Computed values

compound & space group & functional & computed gap between filled and empty levels [eV] \\
\hline
MgPb2SnS4 & P-1 & SG4 & 0.172 \\